Calculated properties

We ran DFT (r2SCAN) on NiHf$_2$N$_2$ in #139 and found that its magnitude of the Hf quadrupole coupling constant is 707 MHz, its Hf NQR frequency ν$_{NQR}$ (highest line) is 151 MHz, its principal component of the electric field gradient at the nitrogen site is 2.52 ×10²¹ V/m², its nitrogen electric field gradient (EFG) asymmetry parameter is 0.00, its magnitude of the N quadrupole coupling constant is 1.25 MHz and its N NQR frequency ν$_{NQR}$ (highest line) is 0.934 MHz.
When ScCu$_3$Ga$_2$ in #194 is calculated with DFT (r2SCAN), the magnitude of the Ga quadrupole coupling constant is 21.7 MHz and the Ga NQR frequency ν$_{NQR}$ (highest line) is 10.9 MHz.
We ran DFT (r2SCAN) on BaIr$_2$Zn in #166 and found that its magnitude of the Zn quadrupole coupling constant is 35.2 MHz and its Zn NQR frequency ν$_{NQR}$ (highest line) is 10.6 MHz.
We ran DFT (r2SCAN) on Sr$_2$Cu$_2$PuS$_5$ in #12 and found that its magnitude of the Cu quadrupole coupling constant is 15.2 MHz and its Cu NQR frequency ν$_{NQR}$ (highest line) is 7.88 MHz.
When SrCa$_2$MoN$_4$ in #61 is calculated with DFT (r2SCAN), the magnitude of the Mo quadrupole coupling constant is 1.14 MHz and the Mo NQR frequency ν$_{NQR}$ (highest line) is 0.302 MHz.
We ran r²SCAN+rVV10 on NaLiIn$_2$Te$_4$ in #82 and found that its magnitude of the Li quadrupole coupling constant is 0.067 MHz, its Li NQR frequency ν$_{NQR}$ (highest line) is 0.034 MHz, its principal component of the electric field gradient at the tellurium site is -37.9 ×10²¹ V/m² and its tellurium electric field gradient (EFG) asymmetry parameter is 0.69.
We ran r²SCAN+rVV10 on SiTeCl in #12 and found that its magnitude of the Cl quadrupole coupling constant is 39.1 MHz and its Cl NQR frequency ν$_{NQR}$ (highest line) is 19.5 MHz.
When C$_7$H$_9$Br$_4$NTi in #41 is calculated with r²SCAN+rVV10, the magnitude of the Ti quadrupole coupling constant is 32.5 MHz and the Ti NQR frequency ν$_{NQR}$ (highest line) is 6.93 MHz.
We ran DFT (r2SCAN) on VCuSi in #62 and found that its magnitude of the Cu quadrupole coupling constant is 5.38 MHz, its Cu NQR frequency ν$_{NQR}$ (highest line) is 2.69 MHz, its principal component of the electric field gradient at the silicon site is 1.76 ×10²¹ V/m² and its silicon electric field gradient (EFG) asymmetry parameter is 0.52.
When Sr$_3$Pt$_4$Al$_4$ in #217 is calculated with DFT (r2SCAN), the magnitude of the Al quadrupole coupling constant is 3.62 MHz and the Al NQR frequency ν$_{NQR}$ (highest line) is 1.09 MHz.
We ran r²SCAN+rVV10 on CsBeScTe3 in Cmcm and found that its magnitude of the Be quadrupole coupling constant is 0.228 MHz, its Be NQR frequency ν$_{NQR}$ (highest line) is 0.130 MHz, its principal component of the electric field gradient at the scandium site is 1.65 ×10²¹ V/m², its scandium electric field gradient (EFG) asymmetry parameter is 0.47, its magnitude of the Sc quadrupole coupling constant is 8.80 MHz and its Sc NQR frequency ν$_{NQR}$ (highest line) is 1.84 MHz.
We ran DFT (r2SCAN) on Li$_3$VO$_4$·6H$_2$O in #146 and found that its magnitude of the V quadrupole coupling constant is 1.05 MHz and its V NQR frequency ν$_{NQR}$ (highest line) is 0.224 MHz.
When Y$_5$Co$_2$Zn in #140 is calculated with DFT (r2SCAN), the magnitude of the Zn quadrupole coupling constant is 0.529 MHz and the Zn NQR frequency ν$_{NQR}$ (highest line) is 0.159 MHz.
When La$_8$Ga$_2$Ge in #12 is calculated with DFT (r2SCAN), the magnitude of the Ge quadrupole coupling constant is 23.3 MHz and the Ge NQR frequency ν$_{NQR}$ (highest line) is 3.88 MHz.
When LaSc3Fe in Pm-3m is calculated with DFT (r2SCAN), the magnitude of the Sc quadrupole coupling constant is 30.0 MHz, the Sc NQR frequency ν$_{NQR}$ (highest line) is 6.43 MHz and the principal component of the electric field gradient at the iron site is 0.01 ×10²¹ V/m².
When MgCoIn$_4$ in #51 is calculated with DFT (r2SCAN), the magnitude of the Co quadrupole coupling constant is 5.88 MHz and the Co NQR frequency ν$_{NQR}$ (highest line) is 1.23 MHz.